compound, case, functional, remark, momentum-transport cross section for collisions at 100 eV [Å²], momentum-transport cross section for collisions at 300 eV [Å²], momentum-transport cross section for collisions at 1000 eV [Å²], momentum-transport cross section for collisions at 3000 eV [Å²]
an isolated pair of neutral Cu and Rb atoms, "lowest electronic state found, classical scattering by the repulsive part of the potential, by centre-of-mass energy", scalar-relativistic CCSD(T), not checked against measurements, 3.82, 2.39, 1.36, 0.706